DFT results

GGA-PBEsol run on amorphous SiO2 with 4.1 OH per nm², band of the bend of OH bonded to Si (the highest in wavenumber of 3 such; one mode per cell) at the reacting site before the step O-H* + SiMe3(NEt2) → O-SiMe2(NEt2)* + CH4, 1.5 nm² cell (remark: such values missed their lab check in r2SCAN+rVV10; one small patch, and a learned potential made the glass) finished: band position (harmonic approximation) = 1176 cm⁻¹
rev-vdW-DF2 run on Si(110) covered with hydrogen except at the reacting site, band of the symmetric Si-H stretch of SiH3 bonded to Si (one mode per cell) at the reacting site after the step Si2H6(g) → SiH3* + SiH3* (at two bonded surface atoms (bare Si and bare Ge)), slab model with a cell area of 1.3 nm² (remark: the product may have lower forms) finished: band position (harmonic approximation) = 2117 cm⁻¹